Calculated properties

compound; space group; theory; result
Ag3Sc3HfTe8; R-3m, no. 166; r2SCAN+rVV10; "4d-projected electron count per Ag site in the occupied bands 9.9; DOS-weighted average of E − E_VBM over occupied Ag 4d states -4.18 eV; 3d-projected electron count per Sc site in the occupied bands 1.7; DOS-weighted average of E − E_VBM over occupied Sc 3d states -2.63 eV; 5d-projected electron count per Hf site in the occupied bands 2.7; 5s-projected electron count per Te site in the occupied bands 1.8"
Fr2RbBiBr6; P21/c; r2SCAN+rVV10; "4p-projected electron count per Rb site in the occupied bands 6.0; DOS-weighted average of E − E_VBM over occupied Rb 4p states -9.23 eV; 6s-projected electron count per Bi site in the occupied bands 2.0; DOS-weighted average of E − E_VBM over occupied Bi 6s states -9.06 eV; 6p-projected electron count per Bi site in the occupied bands 2.0; 4p-projected electron count per Br site in the occupied bands 5.6"
La4Y5; I4/mmm, no. 139; r2SCAN meta-GGA; "5d-projected electron count per La site in the occupied bands 2.5; centre of gravity of the occupied La 5d states with respect to the Fermi energy -0.95 eV; 4f-projected electron count per La site in the occupied bands 0.1; centre of gravity of the occupied La 4f states with respect to the Fermi energy -0.57 eV; 4d-projected electron count per Y site in the occupied bands 1.9; centre of gravity of the occupied Y 4d states with respect to the Fermi energy -0.86 eV"
HfVPd6; P4/mmm, no. 123; r2SCAN meta-GGA; "5d-projected electron count per Hf site in the occupied bands 2.7; centre of gravity of the occupied Hf 5d states with respect to the Fermi energy -3.37 eV; 3d-projected electron count per V site in the occupied bands 3.6; centre of gravity of the occupied V 3d states with respect to the Fermi energy -1.81 eV; 4d-projected electron count per Pd site in the occupied bands 9.3; centre of gravity of the occupied Pd 4d states with respect to the Fermi energy -3.20 eV"
Y2Rh3IrP4; P-4m2, no. 115; r2SCAN meta-GGA; "3p-projected electron count per P site in the occupied bands 3.5; centre of gravity of the occupied P 3p states with respect to the Fermi energy -5.13 eV"
KCu2CrCl8; P-1, no. 2; r2SCAN+U+rVV10; "3p-projected electron count per Cl site in the occupied bands 5.5; DOS-weighted average of E − E_VBM over occupied Cl 3p states -2.02 eV"
C7H8AgN3O4; P-1, no. 2; r2SCAN+rVV10; "4d-projected electron count per Ag site in the occupied bands 9.8; DOS-weighted average of E − E_VBM over occupied Ag 4d states -1.91 eV; 2p-projected electron count per C site in the occupied bands 2.8; DOS-weighted average of E − E_VBM over occupied C 2p states -5.30 eV; 2p-projected electron count per O site in the occupied bands 4.5; DOS-weighted average of E − E_VBM over occupied O 2p states -3.93 eV"
Sc2Ir5SiB2; P4/mbm, no. 127; r2SCAN meta-GGA; "2p-projected electron count per B site in the occupied bands 2.6; centre of gravity of the occupied B 2p states with respect to the Fermi energy -5.57 eV"
Ni2GeF8; C2/m, no. 12; r2SCAN+U; "2p-projected electron count per F site in the occupied bands 5.6; DOS-weighted average of E − E_VBM over occupied F 2p states -2.80 eV"
Y3Zn4Ge4; Immm, no. 71; r2SCAN meta-GGA; "4d-projected electron count per Y site in the occupied bands 2.4; centre of gravity of the occupied Y 4d states with respect to the Fermi energy -2.52 eV; 3d-projected electron count per Zn site in the occupied bands 9.9; centre of gravity of the occupied Zn 3d states with respect to the Fermi energy -8.14 eV; 4s-projected electron count per Ge site in the occupied bands 1.4; centre of gravity of the occupied Ge 4s states with respect to the Fermi energy -9.60 eV"
YPd4As2; P4_2/mnm, no. 136; r2SCAN meta-GGA; "4p-projected electron count per As site in the occupied bands 3.6; centre of gravity of the occupied As 4p states with respect to the Fermi energy -4.36 eV"
LiUSiO5; C2/c, no. 15; r2SCAN+U; "2p-projected electron count per O site in the occupied bands 4.9; DOS-weighted average of E − E_VBM over occupied O 2p states -3.05 eV"
InSnIBr4; C2/m, no. 12; r2SCAN+rVV10; "5p-projected electron count per I site in the occupied bands 5.2; DOS-weighted average of E − E_VBM over occupied I 5p states -1.30 eV; 4p-projected electron count per Br site in the occupied bands 5.3; DOS-weighted average of E − E_VBM over occupied Br 4p states -2.10 eV"
HfCo3Si2; P6/mmm; r2SCAN meta-GGA; "5d-projected electron count per Hf site in the occupied bands 3.1; centre of gravity of the occupied Hf 5d states with respect to the Fermi energy -3.04 eV; 3d-projected electron count per Co site in the occupied bands 8.0; centre of gravity of the occupied Co 3d states with respect to the Fermi energy -2.17 eV; 3p-projected electron count per Si site in the occupied bands 3.0; centre of gravity of the occupied Si 3p states with respect to the Fermi energy -4.73 eV"
KZrF5·H2O; P21/c; r2SCAN meta-GGA; "1s-projected electron count per H site in the occupied bands 0.3; DOS-weighted average of E − E_VBM over occupied H 1s states -5.75 eV; 2p-projected electron count per F site in the occupied bands 5.6; DOS-weighted average of E − E_VBM over occupied F 2p states -1.61 eV"
UNI; P4/nmm, no. 129; r2SCAN+rVV10; "5p-projected electron count per I site in the occupied bands 5.1; centre of gravity of the occupied I 5p states with respect to the Fermi energy -3.66 eV"
M-type holmium tantalate; -; r2SCAN meta-GGA; "5d-projected electron count per Ho site in the occupied bands 1.1; DOS-weighted average of E − E_VBM over occupied Ho 5d states -2.94 eV; 5d-projected electron count per Ta site in the occupied bands 2.4; DOS-weighted average of E − E_VBM over occupied Ta 5d states -3.48 eV; 2p-projected electron count per O site in the occupied bands 4.9; DOS-weighted average of E − E_VBM over occupied O 2p states -2.18 eV"
HfZr8; P6/mmm, no. 191; r2SCAN meta-GGA; "5d-projected electron count per Hf site in the occupied bands 2.8; centre of gravity of the occupied Hf 5d states with respect to the Fermi energy -1.69 eV; 4d-projected electron count per Zr site in the occupied bands 3.1; centre of gravity of the occupied Zr 4d states with respect to the Fermi energy -1.54 eV"
Y3NTe3; P2_1/c, no. 14; r2SCAN+rVV10; "5p-projected electron count per Te site in the occupied bands 4.7; DOS-weighted average of E − E_VBM over occupied Te 5p states -2.13 eV"
langbeinite-type K2Mn2(SO4)3; -; r2SCAN+U; "2p-projected electron count per O site in the occupied bands 5.0; DOS-weighted average of E − E_VBM over occupied O 2p states -3.85 eV"
Cs3WS4; Pnma, no. 62; r2SCAN+rVV10; "5p-projected electron count per Cs site in the occupied bands 6.0; DOS-weighted average of E − E_VBM over occupied Cs 5p states -9.71 eV; 5d-projected electron count per W site in the occupied bands 4.7; 3p-projected electron count per S site in the occupied bands 4.8; DOS-weighted average of E − E_VBM over occupied S 3p states -3.74 eV"
C14H20Br2O2; P2_1/c, no. 14; r2SCAN+rVV10; "2p-projected electron count per C site in the occupied bands 2.9; DOS-weighted average of E − E_VBM over occupied C 2p states -5.20 eV; 1s-projected electron count per H site in the occupied bands 0.7; DOS-weighted average of E − E_VBM over occupied H 1s states -5.38 eV; 2p-projected electron count per O site in the occupied bands 4.3; DOS-weighted average of E − E_VBM over occupied O 2p states -5.09 eV"
Co4Ni15Zn; P4/mmm; r2SCAN meta-GGA; "3d-projected electron count per Co site in the occupied bands 7.7; centre of gravity of the occupied Co 3d states with respect to the Fermi energy -2.88 eV; 3d-projected electron count per Ni site in the occupied bands 8.8; centre of gravity of the occupied Ni 3d states with respect to the Fermi energy -2.39 eV; 3d-projected electron count per Zn site in the occupied bands 10; centre of gravity of the occupied Zn 3d states with respect to the Fermi energy -7.42 eV"
YFeSbO6; P312; r2SCAN+U; "4d-projected electron count per Y site in the occupied bands 1.0; DOS-weighted average of E − E_VBM over occupied Y 4d states -3.20 eV; 3d-projected electron count per Fe site in the occupied bands 5.6; DOS-weighted average of E − E_VBM over occupied Fe 3d states -5.82 eV; 5s-projected electron count per Sb site in the occupied bands 0.7; DOS-weighted average of E − E_VBM over occupied Sb 5s states -7.95 eV"